Computed values

CH3CH2OH adsorbed on Ru(0001) precovered with 1.9 (EtCp) per nm² (1.59 nm² cell) was studied in r2SCAN+rVV10//rev-vdW-DF2 (remark: the same calculation in rev-vdW-DF2 missed its lab check on clean surfaces; the clean surface's cell may differ in width; it binds differently on the clean surface), where its change in adsorption energy from the clean surface (positive if weaker) equals 0.18 eV.
Within optB88-vdW//rev-vdW-DF2, AlH3(N(CH3)3) adsorbed on Mo(110) precovered with 5.3 Br per nm² (1.12 nm² cell) (remark: the same calculation in rev-vdW-DF2 missed its lab check on clean surfaces; the layer rearranges into a higher form than its reference, and a lower one may exist; it may split as it lands; an adsorbed state may be short-lived) is found to have a change in adsorption energy from the clean surface (positive if weaker) of 0.63 eV.